First-principles data

formula	case	functional	remark	result
gas-phase reaction TaF4(NEtMe) → TaHF4 + MeN=CHMe	-	PBE0-D3(BJ)	not checked against measurements	reaction enthalpy at 298 K 202.7 kJ/mol; reaction entropy at 298 K and 1 bar 165 J/(mol K)
WOF4 + SiH4 → WO(SiH3)F3 + HF (silylation, gas phase)	-	ωB97M-V//ωB97X-D3(BJ)	not checked against measurements	enthalpy of reaction at 298 K 126.6 kJ/mol; ΔG_rxn (100 °C, 1 bar) 119.0 kJ/mol; ΔG_rxn (200 °C, 1 bar) 116.8 kJ/mol; ΔG_rxn (300 °C, 1 bar) 114.4 kJ/mol; ΔG_rxn (400 °C, 1 bar) 111.9 kJ/mol
gas-phase reaction Nb(NMe2)5 + NH3 → Nb(NH2)(NMe2)4 + HNMe2	-	ωB97M-V//PBE0-D3(BJ)	not checked against measurements	reaction enthalpy at 298 K -1.9 kJ/mol; free energy change ΔG for the reaction at 298 K, 1 bar -14 kJ/mol; free energy change ΔG for the reaction at 500 K, 1 bar -22 kJ/mol; free energy change ΔG for the reaction at 700 K, 1 bar -30 kJ/mol
gas-phase reaction Al(CH3CH(CH3)O)(C2H5)2 → Al(C2H5)2(CH3) + CH3CHO	-	r2SCAN+rVV10//PBE0-D3(BJ)	not checked against measurements	reaction enthalpy at 298 K 181.9 kJ/mol
bimolecular oxidative-addition reaction between RhCl(PF3)(g) and HCl(g) producing RhHCl2(PF3)(g)	-	ωB97M-V//ωB97X-D3(BJ)	this method missed its lab check on transition metals' reaction enthalpies	enthalpy of reaction at 298 K -106.1 kJ/mol; ΔG_rxn (100 °C, 1 bar) -51.9 kJ/mol; ΔG_rxn (200 °C, 1 bar) -37.2 kJ/mol; ΔG_rxn (300 °C, 1 bar) -22.6 kJ/mol; ΔG_rxn (400 °C, 1 bar) -8.1 kJ/mol
gas-phase reaction Ga(acac) + H2O → Ga(OH) + Hacac	acac: acetylacetonato	PBE0-D3(BJ)	not checked against measurements	reaction enthalpy at 298 K 51.3 kJ/mol; reaction entropy at 298 K and 1 bar 28 J/(mol K)
gas-phase reaction Ru(MeCp)2 → Ru(cyclo[C(CH2)CHCHCHCH])(MeCp) + H	-	r2SCAN-D4//PBE0-D3(BJ)	not checked against measurements	reaction enthalpy at 298 K 359.7 kJ/mol
the gas-phase abstraction Ru(CH2CHCHCH2)(PhEt) + CH3 → Ru(cyclo[C(CH2CH2)CHCHCHCHCH])(CH2CHCHCH2) + CH4	PhEt: ethylbenzene	PBE0-D3(BJ)//ωB97X-D3(BJ)	the same calculation in ωB97M-V missed its lab check on transition metals' reaction enthalpies	enthalpy of reaction at 298 K -18.3 kJ/mol
gas-phase reaction Hdmap → CH3N(CH2)CH3 + CH3CHOH	Hdmap: 1-dimethylamino-2-propanol	ωB97M(2)//PBE0-D3(BJ)	not checked against measurements	reaction enthalpy at 298 K 338.2 kJ/mol
the gas-phase oxidative addition Ru(CO)3 + SiH2Cl2 → Ru(SiH2Cl)Cl(CO)3	-	ωB97M-V//ωB97X-D3(BJ)	this method missed its lab check on transition metals' reaction enthalpies	enthalpy of reaction at 298 K -177.8 kJ/mol; ΔG_rxn (100 °C, 1 bar) -113.2 kJ/mol; ΔG_rxn (200 °C, 1 bar) -94.9 kJ/mol; ΔG_rxn (300 °C, 1 bar) -76.7 kJ/mol; ΔG_rxn (400 °C, 1 bar) -58.5 kJ/mol
MoO2Cl2 + SiHCl3 → MoO2(SiCl3)Cl + HCl (silylation, gas phase)	-	PBE0-D3(BJ)//ωB97X-D3(BJ)	not checked against measurements; a species has a lower, rearranged form	enthalpy of reaction at 298 K 109.2 kJ/mol
gas-phase reaction CF3CHO → CF2CO + HF	-	ωB97M-V//PBE0-D3(BJ)	not checked against measurements	reaction enthalpy at 298 K 194.9 kJ/mol